Computed values

1. CaMg8Cu4 (I4/mmm): r²SCAN number of interstitial electrons per formula unit 0.03